Simulation summary

Compound  Symmetry  Functional  Result
Cd3TeO6 (tricadmium tellurate)  P21/c  r2SCAN shifted to the HSE06 gap  refractive index at long wavelengths 2.03; electronic permittivity 4.13; refractive index at 589 nm 2.09; birefringence at long wavelengths 0.021; birefringence at 589 nm 0.018; onset of direct absorption at 1 per μm 3.26 eV
ordered ZrI2.5Cl0.5  Amm2  r2SCAN+rVV10 shifted to the HSE06 gap  refractive index at long wavelengths 2.75; electronic permittivity 7.59; birefringence at long wavelengths 1.421; birefringence at 589 nm 1.331; onset of direct absorption at 1 per μm 1.02 eV; computed onset above band gap 0.30 eV